DFT results

formula & symmetry & method & result \\
\hline
hexagonal HoZn₃P₃ & P6₃/mmc & r²SCAN & average net Bader charge per Ho atom 1.79 e; average net Bader charge per Zn atom 0.67 e; average net Bader charge per P atom -1.26 e \\
tetragonal CaIrSi & P4/nmm & r²SCAN & average net Bader charge per Ca atom 1.33 e; average net Bader charge per Ir atom -1.53 e; average net Bader charge per Si atom 0.20 e \\